We ran GGA-PBEsol on Ga2AsSb in Cm (remark: without LO-TO splitting) and found that its maximum zone-center phonon frequency (no LO-TO splitting) is 254 1/cm.